Relaxed structures from a DFT study of these cases:
- the etch step (*Si)CH3 + H(g) → *Si• + CH4(g) (H• breaking the last C-Si back bond, from the C side; once the site has reacted with 2 H2) on 4H-SiC(000-1), with one H on each top C atom
- the etch step H(g) → H (on the site's own C), with the surface's Si-C (the named bond) parted, which frees CH4 (the first reaction of H• near the C-Si back bond of (*Si)CH3; once the site has reacted with 2 H2) on 4H-SiC(000-1), with one H on each top C atom

They can include metastable forms, forms that only their symmetry keeps from distorting, and reference structures, such as a clean host or a free molecule. Many lattices were held, and may come from another functional. Learned potentials proposed many of the starting structures, and made any amorphous part.

A slab (48 C, 28 H and 48 Si atoms), relaxed in r2SCAN+rVV10 with the first 36 atoms held:
124
Lattice="10.6518 0 0 -5.3259 9.2248 0 0 0 25" pbc="T T F"
H 0 0 6
H 5.326 0 6
H 2.663 1.537 6
H 7.989 1.537 6
H 0 3.075 6
H 5.326 3.075 6
H -2.663 4.612 6
H 2.663 4.612 6
H 0 6.15 6
H 5.326 6.15 6
H -2.663 7.687 6
H 2.663 7.687 6
Si 0 0 7.491
Si 5.326 0 7.491
Si 2.663 1.537 7.491
Si 7.989 1.537 7.491
Si 0 3.075 7.491
Si 5.326 3.075 7.491
Si -2.663 4.612 7.491
Si 2.663 4.612 7.491
Si 0 6.15 7.491
Si 5.326 6.15 7.491
Si -2.663 7.687 7.491
Si 2.663 7.687 7.491
C 3.551 0 8.114
C 8.877 0 8.114
C 0.888 1.537 8.114
C 6.214 1.537 8.114
C -1.775 3.075 8.114
C 3.551 3.075 8.114
C 0.888 4.612 8.114
C 6.213 4.612 8.114
C -1.775 6.15 8.114
C 3.551 6.15 8.114
C -4.438 7.687 8.114
C 0.888 7.687 8.114
Si 8.878 0 9.996
Si 0.886 1.537 9.998
Si 6.211 1.537 9.998
Si -1.777 3.081 10.008
Si 3.546 3.074 9.996
Si 0.89 4.615 10
Si 6.217 4.616 10.013
Si -1.779 6.149 10.013
Si 3.561 6.151 10.013
Si -4.435 7.684 10.013
Si 0.89 7.688 10
Si -1.78 9.216 10.011
C -0.002 0.002 10.631
C 2.66 1.536 10.628
C 7.989 1.535 10.622
C 0.003 3.076 10.629
C 5.317 3.074 10.623
C 2.665 4.614 10.633
C 0.002 6.152 10.633
C 2.665 7.69 10.632
C 0 9.223 10.632
C -2.664 4.616 10.668
C 5.34 6.15 10.668
C -2.668 7.677 10.666
Si 5.323 0 12.511
Si 10.648 0.005 12.509
Si 2.655 1.532 12.504
Si 7.988 1.53 12.492
Si 0.009 3.075 12.504
Si 5.301 3.071 12.493
Si 2.667 4.618 12.512
Si 0.007 6.16 12.51
Si 2.669 7.693 12.51
Si -2.668 4.626 12.574
Si 5.356 6.147 12.577
Si -2.672 7.663 12.573
C 1.763 0.004 13.138
C 7.101 0.007 13.14
C -0.894 1.549 13.135
C 4.425 1.531 13.135
C 7.076 3.047 13.101
C 1.783 3.077 13.136
C -0.865 4.613 13.142
C 1.783 6.16 13.14
C -0.881 7.69 13.148
C 4.438 7.698 13.142
C 4.436 4.609 13.15
C -3.532 6.132 13.309
Si 6.925 3.002 14.94
Si 1.749 0.028 15.018
Si 7.09 0.045 15.027
Si 4.382 1.512 15.023
Si -0.891 1.578 15.022
Si 1.8 3.08 15.024
Si -0.706 4.634 15.006
Si 4.405 4.624 15.035
Si 1.802 6.201 15.028
Si -0.889 7.706 15.031
Si 4.412 7.728 15.022
H 7.146 4.437 15.218
Si 7.045 6.191 15.436
C 5.322 0.019 15.624
C 10.628 0.028 15.622
C 2.637 1.539 15.624
C 7.977 1.63 15.626
C 5.215 3.04 15.626
C 0.056 3.066 15.623
C 2.644 4.64 15.624
C 0.054 6.204 15.626
C 2.658 7.757 15.629
H -1.975 4.629 15.669
C 5.2 6.186 15.676
C -2.644 7.786 15.664
H -0.014 0.024 16.725
H 5.318 0.018 16.726
H 2.641 1.533 16.726
H 7.953 1.625 16.727
H 5.275 3.022 16.725
H 0.039 3.087 16.724
H 2.65 4.63 16.726
H 0.048 6.171 16.727
H 2.669 7.742 16.731
H 5.005 6.189 16.759
H -2.549 7.95 16.751
C -3.185 5.552 17.246
H 7.109 4.536 17.451
H -2.128 5.612 17.516
H 6.924 6.234 17.915

A slab (47 C, 25 H and 48 Si atoms, net moment 1 μB), relaxed in r2SCAN+rVV10 with the first 36 atoms held:
120
Lattice="10.6518 0 0 -5.3259 9.2248 0 0 0 25" pbc="T T F"
H 0 0 6
H 5.326 0 6
H 2.663 1.537 6
H 7.989 1.537 6
H 0 3.075 6
H 5.326 3.075 6
H -2.663 4.612 6
H 2.663 4.612 6
H 0 6.15 6
H 5.326 6.15 6
H -2.663 7.687 6
H 2.663 7.687 6
Si 0 0 7.491
Si 5.326 0 7.491
Si 2.663 1.537 7.491
Si 7.989 1.537 7.491
Si 0 3.075 7.491
Si 5.326 3.075 7.491
Si -2.663 4.612 7.491
Si 2.663 4.612 7.491
Si 0 6.15 7.491
Si 5.326 6.15 7.491
Si -2.663 7.687 7.491
Si 2.663 7.687 7.491
C 3.551 0 8.114
C 8.877 0 8.114
C 0.888 1.537 8.114
C 6.214 1.537 8.114
C -1.775 3.075 8.114
C 3.551 3.075 8.114
C 0.888 4.612 8.114
C 6.213 4.612 8.114
C -1.775 6.15 8.114
C 3.551 6.15 8.114
C -4.438 7.687 8.114
C 0.888 7.687 8.114
Si 3.552 0.002 10
Si 0.886 1.542 10.009
Si 6.215 1.536 10.002
Si -1.775 3.077 10.009
Si 3.549 3.075 9.999
Si 0.886 4.612 10.01
Si 6.216 4.612 10.007
Si -1.775 6.148 10.009
Si 3.549 6.149 9.999
Si -4.437 7.689 10.002
Si 0.886 7.683 10.009
Si 3.552 9.223 10.001
C 0.001 0.001 10.636
C 2.663 1.538 10.634
C 7.992 1.534 10.631
C 5.323 3.073 10.628
C 2.664 4.612 10.634
C 5.323 6.152 10.627
C -2.659 7.691 10.63
C 2.663 7.687 10.634
C 0.001 9.224 10.636
C -0.004 3.083 10.658
C -2.659 4.612 10.654
C -0.004 6.142 10.657
Si 0.003 0.001 12.518
Si 5.329 -0.001 12.517
Si 2.664 1.538 12.515
Si 7.992 1.53 12.509
Si 5.319 3.068 12.504
Si 2.669 4.613 12.514
Si 7.983 4.613 12.548
Si 5.319 6.157 12.504
Si -2.66 7.696 12.508
Si 2.664 7.687 12.515
Si -0.007 3.08 12.551
Si -0.007 6.144 12.551
C 1.779 0.002 13.147
C 4.437 1.534 13.144
C 1.783 3.078 13.147
C 7.089 3.055 13.118
C 4.446 4.613 13.139
C 1.783 6.148 13.147
C -3.563 6.171 13.116
C 4.437 7.69 13.144
C 1.779 9.223 13.146
C -0.886 1.535 13.153
C -0.886 7.69 13.152
C -0.914 4.612 13.25
Si 7.118 0.002 15.036
Si -0.861 1.542 15.04
Si 4.446 1.521 15.033
Si 7.057 3.017 14.992
Si 1.828 3.06 15.033
Si 4.452 4.612 15.029
Si 1.829 6.166 15.033
Si 7.058 6.207 14.989
Si -0.861 7.683 15.04
Si 4.448 7.703 15.033
Si -3.534 9.223 15.037
Si -0.751 4.613 15.179
H 7.345 4.61 15.27
C 0.022 0 15.631
C 5.347 0 15.631
C 2.69 1.519 15.633
C 8.016 1.539 15.636
C 5.307 3.059 15.629
C 2.69 4.613 15.627
C 5.309 6.165 15.629
C -2.636 7.685 15.636
C 2.691 7.706 15.633
C 0.092 3.029 15.654
C 0.093 6.197 15.653
H -1.843 4.613 16.165
H 5.342 0 16.734
H 2.684 1.528 16.735
H 7.998 1.555 16.737
H 5.323 3.064 16.73
H 2.696 4.613 16.73
H 5.327 6.16 16.73
H -2.654 7.666 16.737
H 2.685 7.698 16.735
H -5.31 9.224 16.734
H 0.103 2.987 16.755
H 0.104 6.239 16.754

A slab (47 C, 25 H and 48 Si atoms, net moment 1 μB), relaxed in r2SCAN+rVV10 with the first 36 atoms held:
120
Lattice="10.6518 0 0 -5.3259 9.2248 0 0 0 25" pbc="T T F"
H 0 0 6
H 5.326 0 6
H 2.663 1.537 6
H 7.989 1.537 6
H 0 3.075 6
H 5.326 3.075 6
H -2.663 4.612 6
H 2.663 4.612 6
H 0 6.15 6
H 5.326 6.15 6
H -2.663 7.687 6
H 2.663 7.687 6
Si 0 0 7.491
Si 5.326 0 7.491
Si 2.663 1.537 7.491
Si 7.989 1.537 7.491
Si 0 3.075 7.491
Si 5.326 3.075 7.491
Si -2.663 4.612 7.491
Si 2.663 4.612 7.491
Si 0 6.15 7.491
Si 5.326 6.15 7.491
Si -2.663 7.687 7.491
Si 2.663 7.687 7.491
C 3.551 0 8.114
C 8.876 0 8.114
C 0.888 1.537 8.114
C 6.214 1.537 8.114
C -1.775 3.075 8.114
C 3.551 3.075 8.114
C 0.888 4.612 8.114
C 6.214 4.612 8.114
C -1.775 6.15 8.114
C 3.551 6.15 8.114
C -4.438 7.687 8.114
C 0.888 7.687 8.114
Si 3.552 0.001 10.001
Si 0.885 1.541 10.009
Si 6.215 1.535 10.001
Si -1.774 3.077 10.008
Si 3.548 3.075 9.998
Si 0.886 4.612 10.01
Si 6.216 4.612 10.006
Si -1.775 6.147 10.009
Si 3.55 6.149 9.999
Si -4.436 7.688 10.002
Si 0.886 7.682 10.01
Si 3.552 9.222 10
C 0 0 10.636
C 2.663 1.538 10.633
C 7.992 1.533 10.629
C 5.322 3.072 10.625
C 2.664 4.613 10.634
C 5.323 6.151 10.627
C -2.659 7.69 10.631
C 2.663 7.686 10.635
C 0.001 9.223 10.636
C -0.004 3.083 10.658
C -2.658 4.611 10.653
C -0.004 6.141 10.659
Si 0.003 0 12.517
Si 2.662 1.537 12.513
Si 7.993 1.528 12.505
Si 5.316 3.067 12.5
Si 2.669 4.614 12.514
Si 7.983 4.612 12.548
Si 5.322 6.156 12.505
Si -2.66 7.695 12.51
Si 2.665 7.686 12.516
Si 0.003 9.223 12.517
Si -0.007 3.081 12.552
Si -0.009 6.144 12.554
C 1.778 0.002 13.146
C 4.436 1.533 13.142
C 1.784 3.079 13.145
C 7.086 3.051 13.111
C 4.447 4.612 13.139
C 1.783 6.148 13.149
C -3.562 6.169 13.118
C 4.439 7.689 13.145
C 1.78 9.224 13.146
C -0.886 1.535 13.151
C -0.886 7.69 13.155
C -0.916 4.611 13.256
Si 1.789 0.005 15.036
Si 7.123 0.006 15.036
Si -0.86 1.546 15.039
Si 4.44 1.516 15.03
Si 7.035 3.011 14.98
Si 1.83 3.066 15.031
Si 4.454 4.613 15.029
Si -3.565 6.207 14.994
Si 1.828 6.171 15.036
Si -0.861 7.688 15.043
Si 4.459 7.697 15.034
Si -0.756 4.619 15.19
H 7.36 4.533 15.271
C 0.02 0.002 15.632
C 5.353 0.003 15.63
C 2.687 1.525 15.631
C 8.014 1.556 15.633
C 5.295 3.051 15.627
C 2.691 4.62 15.628
C 5.329 6.155 15.63
C -2.635 7.705 15.637
C 2.7 7.709 15.634
C 0.096 3.031 15.651
C 0.091 6.201 15.66
H -1.83 4.585 16.199
H 0.017 0.001 16.735
H 5.345 0.005 16.733
H 2.682 1.532 16.734
H 7.991 1.572 16.734
H 5.321 3.054 16.728
H 2.696 4.616 16.731
H 5.339 6.153 16.731
H -2.653 7.682 16.738
H 2.692 7.702 16.737
H 0.107 2.985 16.752
H 0.105 6.246 16.761

A slab (48 C, 29 H and 48 Si atoms, net moment 1 μB), relaxed in r2SCAN+rVV10 with the first 36 atoms held:
125
Lattice="10.6518 0 0 -5.3259 9.2248 0 0 0 27.5" pbc="T T F"
H 0 0 6
H 5.326 0 6
H 2.663 1.537 6
H 7.989 1.537 6
H 0 3.075 6
H 5.326 3.075 6
H -2.663 4.612 6
H 2.663 4.612 6
H 0 6.15 6
H 5.326 6.15 6
H -2.663 7.687 6
H 2.663 7.687 6
Si 0 0 7.491
Si 5.326 0 7.491
Si 2.663 1.537 7.491
Si 7.989 1.537 7.491
Si 0 3.075 7.491
Si 5.326 3.075 7.491
Si -2.663 4.612 7.491
Si 2.663 4.612 7.491
Si 0 6.15 7.491
Si 5.326 6.15 7.491
Si -2.663 7.687 7.491
Si 2.663 7.687 7.491
C 3.551 0 8.114
C 8.877 0 8.114
C 0.888 1.537 8.114
C 6.214 1.537 8.114
C -1.775 3.075 8.114
C 3.551 3.075 8.114
C 0.888 4.612 8.114
C 6.213 4.612 8.114
C -1.775 6.15 8.114
C 3.551 6.15 8.114
C -4.438 7.687 8.114
C 0.888 7.687 8.114
Si 8.878 0 9.996
Si 0.885 1.536 9.998
Si 6.21 1.536 9.998
Si -1.778 3.081 10.009
Si 3.545 3.074 9.996
Si 0.889 4.615 10.001
Si 6.217 4.616 10.013
Si -1.78 6.148 10.013
Si 3.561 6.15 10.013
Si -4.436 7.684 10.013
Si 0.889 7.687 10
Si -1.781 9.216 10.011
C 10.649 0.002 10.631
C 2.659 1.535 10.628
C 7.989 1.535 10.623
C 0.002 3.076 10.63
C 5.317 3.074 10.623
C 2.664 4.614 10.633
C 0.001 6.151 10.633
C 2.664 7.69 10.631
C -0.001 9.223 10.632
C -2.664 4.616 10.668
C 5.339 6.149 10.667
C -2.668 7.676 10.664
Si 10.646 0.005 12.51
Si 2.654 1.532 12.504
Si 7.988 1.53 12.494
Si 0.007 3.075 12.506
Si 5.301 3.071 12.493
Si 2.665 4.617 12.512
Si 0.005 6.159 12.512
Si 2.667 7.693 12.51
Si -0.004 9.224 12.511
Si -2.668 4.625 12.576
Si 5.355 6.147 12.577
Si -2.674 7.663 12.573
C 1.762 0.004 13.138
C 7.101 0.006 13.14
C -0.894 1.548 13.138
C 4.424 1.531 13.134
C 7.075 3.047 13.101
C 1.781 3.076 13.136
C -0.867 4.612 13.147
C 4.435 4.609 13.149
C 1.782 6.159 13.14
C -0.883 7.689 13.147
C 4.437 7.698 13.142
C -3.533 6.131 13.312
Si 6.926 3.002 14.939
Si 1.747 0.027 15.017
Si 7.089 0.043 15.027
Si 4.383 1.512 15.02
Si -0.892 1.576 15.023
Si 1.801 3.079 15.022
Si -0.708 4.63 15.013
Si 4.404 4.623 15.033
Si 1.8 6.199 15.027
Si -0.89 7.705 15.029
Si 4.41 7.727 15.021
H 7.145 4.441 15.217
Si 7.042 6.19 15.434
C 5.32 0.018 15.62
C 10.627 0.026 15.621
C 2.638 1.538 15.621
C 7.976 1.629 15.626
C 5.216 3.039 15.623
C 0.059 3.062 15.624
C 2.644 4.64 15.62
C 0.052 6.203 15.626
C 2.656 7.755 15.628
H -1.971 4.615 15.692
C 5.199 6.185 15.675
C -2.645 7.785 15.664
H 5.316 0.019 16.722
H 10.634 0.024 16.724
H 2.641 1.531 16.722
H 7.955 1.631 16.728
H 5.278 3.021 16.722
H 0.039 3.079 16.725
H 2.65 4.631 16.722
H 0.045 6.175 16.726
H 2.668 7.741 16.73
H -2.549 7.948 16.75
H 5.005 6.186 16.759
C -3.192 5.56 17.25
H 7.101 4.544 17.456
H -2.134 5.617 17.52
H 6.918 6.246 17.916
H 8.778 3.138 18.408

A slab (48 C, 29 H and 48 Si atoms, net moment 1 μB), relaxed in r2SCAN+rVV10 with the first 36 atoms held:
125
Lattice="10.6518 0 0 -5.3259 9.2248 0 0 0 27.5" pbc="T T F"
H 0 0 6
H 5.326 0 6
H 2.663 1.537 6
H 7.989 1.537 6
H 0 3.075 6
H 5.326 3.075 6
H -2.663 4.612 6
H 2.663 4.612 6
H 0 6.15 6
H 5.326 6.15 6
H -2.663 7.687 6
H 2.663 7.687 6
Si 0 0 7.491
Si 5.326 0 7.491
Si 2.663 1.537 7.491
Si 7.989 1.537 7.491
Si 0 3.075 7.491
Si 5.326 3.075 7.491
Si -2.663 4.612 7.491
Si 2.663 4.612 7.491
Si 0 6.15 7.491
Si 5.326 6.15 7.491
Si -2.663 7.687 7.491
Si 2.663 7.687 7.491
C 3.551 0 8.114
C 8.877 0 8.114
C 0.888 1.537 8.114
C 6.214 1.537 8.114
C -1.775 3.075 8.114
C 3.551 3.075 8.114
C 0.888 4.612 8.114
C 6.213 4.612 8.114
C -1.775 6.15 8.114
C 3.551 6.15 8.114
C -4.438 7.687 8.114
C 0.888 7.687 8.114
Si 3.552 0 10.001
Si 0.886 1.541 10.008
Si 6.214 1.535 10.002
Si -1.775 3.077 10.009
Si 3.549 3.075 10
Si 0.887 4.612 10.009
Si 6.216 4.612 10.007
Si -1.775 6.147 10.01
Si 3.55 6.149 10
Si -4.437 7.688 10.003
Si 0.886 7.683 10.009
Si 3.552 9.223 10.001
C 0.001 0.001 10.637
C 2.663 1.537 10.634
C 7.992 1.534 10.632
C 5.323 3.073 10.629
C 2.664 4.612 10.635
C 5.323 6.151 10.63
C -2.66 7.69 10.633
C 2.663 7.686 10.635
C 0.001 9.223 10.637
C -0.003 3.082 10.655
C -2.659 4.611 10.655
C -0.003 6.142 10.656
Si 0.003 0 12.519
Si 2.663 1.536 12.515
Si 7.992 1.529 12.51
Si -0.005 3.079 12.548
Si 5.318 3.068 12.505
Si 2.669 4.613 12.516
Si -0.006 6.145 12.549
Si 5.321 6.156 12.508
Si -2.661 7.693 12.513
Si 2.664 7.687 12.516
Si 0.002 9.222 12.519
Si 7.983 4.612 12.55
C 1.778 0.001 13.149
C 4.436 1.532 13.144
C 1.784 3.077 13.147
C 7.088 3.054 13.123
C 4.446 4.612 13.142
C 1.783 6.148 13.15
C -3.562 6.168 13.126
C 4.438 7.69 13.146
C 1.779 9.224 13.149
C -0.886 1.536 13.153
C -0.91 4.611 13.241
C -0.886 7.688 13.156
Si 1.788 0 15.039
Si 7.118 0.005 15.039
Si -0.862 1.545 15.042
Si 4.438 1.514 15.032
Si 7.037 3.013 14.996
Si 1.829 3.06 15.034
Si 4.45 4.612 15.032
Si -3.583 6.206 15.004
Si 1.827 6.169 15.037
Si -0.864 7.683 15.046
Si 4.449 7.701 15.034
Si -0.745 4.613 15.164
H 7.323 4.566 15.291
C 0.017 0 15.633
C 5.347 0 15.633
C 2.686 1.519 15.634
C 8.013 1.55 15.641
C 5.29 3.05 15.631
C 2.687 4.616 15.629
C 5.311 6.162 15.631
C -2.638 7.696 15.644
C 2.692 7.709 15.637
C 0.096 3.03 15.653
C 0.09 6.195 15.66
H -1.852 4.583 16.12
H 5.339 0.003 16.736
H 2.682 1.527 16.736
H 7.995 1.564 16.742
H 5.306 3.048 16.732
H 2.693 4.613 16.732
H 5.32 6.161 16.733
H -2.656 7.679 16.745
H 2.688 7.701 16.739
H -5.313 9.223 16.736
H 0.1 2.997 16.755
H 0.1 6.229 16.762
H 7.088 4.558 17.802
H -2.202 5.498 18.438
C 7.465 5.095 18.673
H 6.786 5.911 18.922
H 7.54 4.413 19.521

A slab (48 C, 29 H and 48 Si atoms, net moment 1 μB), relaxed in r2SCAN+rVV10 with the first 36 atoms held:
125
Lattice="10.6518 0 0 -5.3259 9.2248 0 0 0 27.5" pbc="T T F"
H 0 0 6
H 5.326 0 6
H 2.663 1.537 6
H 7.989 1.537 6
H 0 3.075 6
H 5.326 3.075 6
H -2.663 4.612 6
H 2.663 4.612 6
H 0 6.15 6
H 5.326 6.15 6
H -2.663 7.687 6
H 2.663 7.687 6
Si 0 0 7.491
Si 5.326 0 7.491
Si 2.663 1.537 7.491
Si 7.989 1.537 7.491
Si 0 3.075 7.491
Si 5.326 3.075 7.491
Si -2.663 4.612 7.491
Si 2.663 4.612 7.491
Si 0 6.15 7.491
Si 5.326 6.15 7.491
Si -2.663 7.687 7.491
Si 2.663 7.687 7.491
C 3.551 0 8.114
C 8.877 0 8.114
C 0.888 1.537 8.114
C 6.214 1.537 8.114
C -1.775 3.075 8.114
C 3.551 3.075 8.114
C 0.888 4.612 8.114
C 6.213 4.612 8.114
C -1.775 6.15 8.114
C 3.551 6.15 8.114
C -4.438 7.687 8.114
C 0.888 7.687 8.114
Si 8.878 0 9.996
Si 0.886 1.537 9.998
Si 6.21 1.536 9.998
Si -1.777 3.081 10.009
Si 3.546 3.074 9.996
Si 0.889 4.615 10.001
Si 6.217 4.616 10.013
Si -1.779 6.149 10.013
Si 3.561 6.151 10.013
Si -4.436 7.684 10.013
Si 0.889 7.687 10
Si -1.78 9.216 10.011
C -0.002 0.002 10.631
C 2.659 1.536 10.628
C 7.989 1.535 10.622
C 0.002 3.076 10.63
C 5.317 3.074 10.623
C 2.664 4.614 10.633
C 0.002 6.152 10.634
C 2.665 7.69 10.632
C 0 9.223 10.633
C -2.664 4.616 10.668
C 5.34 6.15 10.668
C -2.668 7.676 10.665
Si 5.322 0 12.511
Si 10.647 0.006 12.509
Si 2.655 1.533 12.504
Si 7.988 1.53 12.493
Si 0.008 3.076 12.506
Si 5.301 3.072 12.493
Si 2.666 4.619 12.512
Si 0.006 6.16 12.512
Si 2.668 7.693 12.51
Si -2.668 4.626 12.576
Si 5.356 6.147 12.576
Si -2.673 7.663 12.573
C 1.763 0.004 13.139
C 7.101 0.007 13.141
C -0.895 1.549 13.136
C 4.425 1.531 13.135
C 7.076 3.047 13.1
C 1.782 3.077 13.136
C -0.866 4.613 13.146
C 4.436 4.609 13.15
C 1.783 6.16 13.141
C -0.882 7.69 13.149
C 4.438 7.699 13.142
C -3.533 6.131 13.312
Si 6.926 3.001 14.938
Si 1.749 0.028 15.018
Si 7.09 0.044 15.027
Si 4.382 1.513 15.021
Si -0.891 1.577 15.021
Si 1.8 3.081 15.022
Si -0.705 4.637 15.011
Si 4.405 4.623 15.034
Si 1.805 6.201 15.029
Si -0.888 7.706 15.032
Si 4.412 7.729 15.02
H 7.155 4.434 15.223
Si 7.044 6.191 15.434
C 5.321 0.021 15.622
C 10.629 0.028 15.62
C 2.636 1.539 15.622
C 7.977 1.63 15.626
C 5.216 3.04 15.624
C 0.056 3.066 15.62
C 2.645 4.64 15.623
C 0.058 6.206 15.628
C 2.66 7.757 15.629
H -1.97 4.646 15.682
C 5.199 6.186 15.675
C -2.644 7.786 15.667
H 5.318 0.021 16.725
H 10.636 0.024 16.723
H 2.64 1.534 16.724
H 7.954 1.627 16.727
H 5.279 3.022 16.722
H 0.038 3.084 16.723
H 2.646 4.629 16.726
H 0.051 6.17 16.728
H 2.671 7.742 16.73
H 5.002 6.188 16.758
H -2.549 7.951 16.753
C -3.194 5.553 17.25
H 7.107 4.534 17.447
H -2.137 5.617 17.52
H 6.91 6.23 17.921
H -1.285 3.604 18.487

A slab (47 C, 25 H and 48 Si atoms, net moment 1 μB), relaxed in r2SCAN+rVV10 with the first 36 atoms held:
120
Lattice="10.6518 0 0 -5.3259 9.2248 0 0 0 27.5" pbc="T T F"
H 0 0 6
H 5.326 0 6
H 2.663 1.537 6
H 7.989 1.537 6
H 0 3.075 6
H 5.326 3.075 6
H -2.663 4.612 6
H 2.663 4.612 6
H 0 6.15 6
H 5.326 6.15 6
H -2.663 7.687 6
H 2.663 7.687 6
Si 0 0 7.491
Si 5.326 0 7.491
Si 2.663 1.537 7.491
Si 7.989 1.537 7.491
Si 0 3.075 7.491
Si 5.326 3.075 7.491
Si -2.663 4.612 7.491
Si 2.663 4.612 7.491
Si 0 6.15 7.491
Si 5.326 6.15 7.491
Si -2.663 7.687 7.491
Si 2.663 7.687 7.491
C 3.551 0 8.114
C 8.877 0 8.114
C 0.888 1.537 8.114
C 6.214 1.537 8.114
C -1.775 3.075 8.114
C 3.551 3.075 8.114
C 0.888 4.612 8.114
C 6.213 4.612 8.114
C -1.775 6.15 8.114
C 3.551 6.15 8.114
C -4.438 7.687 8.114
C 0.888 7.687 8.114
Si 3.552 0.001 10.001
Si 0.886 1.542 10.009
Si 6.215 1.536 10.002
Si -1.775 3.077 10.009
Si 3.549 3.076 10
Si 0.887 4.613 10.01
Si 6.217 4.612 10.007
Si -1.775 6.148 10.009
Si 3.55 6.149 10
Si -4.437 7.689 10.002
Si 0.886 7.683 10.009
Si 3.552 9.223 10.001
C 0.001 0.001 10.637
C 2.663 1.538 10.635
C 7.992 1.534 10.631
C 5.323 3.073 10.628
C 2.664 4.613 10.635
C 5.324 6.151 10.629
C -2.659 7.691 10.632
C 2.663 7.686 10.635
C 0.001 9.223 10.637
C -0.004 3.083 10.657
C -2.658 4.612 10.654
C -0.004 6.142 10.657
Si 0.004 0.001 12.519
Si 2.664 1.538 12.515
Si 7.993 1.53 12.508
Si 5.318 3.068 12.504
Si 2.67 4.613 12.516
Si 7.983 4.613 12.549
Si 5.321 6.157 12.506
Si -2.66 7.695 12.51
Si 2.665 7.687 12.516
Si 0.003 9.223 12.519
Si -0.006 3.081 12.552
Si -0.007 6.145 12.552
C 1.779 0.002 13.149
C 7.106 -0.001 13.148
C 4.437 1.534 13.145
C 1.784 3.078 13.149
C 7.088 3.054 13.118
C 4.447 4.613 13.141
C 1.783 6.149 13.149
C -3.562 6.17 13.121
C 4.438 7.69 13.146
C -0.886 1.536 13.153
C -0.886 7.689 13.155
C -0.913 4.612 13.251
Si 1.791 0.002 15.039
Si 7.12 0.005 15.037
Si -0.861 1.545 15.042
Si 4.442 1.518 15.032
Si 7.044 3.016 14.99
Si 1.829 3.062 15.035
Si 4.453 4.613 15.03
Si -3.581 6.208 14.996
Si 1.829 6.17 15.036
Si -0.861 7.685 15.044
Si 4.452 7.702 15.035
Si -0.751 4.617 15.181
H 7.343 4.57 15.276
C 0.02 0.002 15.634
C 5.35 0.001 15.632
C 2.689 1.522 15.634
C 8.014 1.549 15.636
C 5.298 3.054 15.629
C 2.69 4.617 15.628
C 5.317 6.162 15.631
C -2.635 7.696 15.642
C 2.695 7.709 15.636
C 0.094 3.032 15.657
C 0.093 6.199 15.661
H -1.844 4.605 16.165
H 0.016 0.001 16.737
H 5.344 0.004 16.735
H 2.684 1.529 16.736
H 7.994 1.563 16.737
H 5.318 3.058 16.73
H 2.694 4.615 16.731
H 5.328 6.159 16.733
H -2.654 7.676 16.743
H 2.687 7.702 16.738
H 0.103 2.99 16.758
H 0.105 6.239 16.762
